1. SiO2 (amorphous, free surface OH: 1.4 nm⁻²), etch step (*O)3SiF + HF(g) + H2O(g) → (*O)2SiF2 + *OH + H2O(g) (HF breaking the Si-O back bond, with H2O as the proton's relay), at the Si that starts bonded to F at 1.58, O at 1.62, O at 1.64 and O at 1.66 Å, whose 1.66 Å bond breaks, 1.45 nm² cell: rev-vdW-DF2//r2SCAN+rVV10 (remark: r2SCAN+rVV10 missed its lab check on barriers; one patch of a glass that a learned potential made; one site of one small amorphous model; the surface is metastable, as it has a lower form) transition-state energy (relative to the separated reactants) -0.67 eV, reverse barrier (from the adsorbed products) 1.45 eV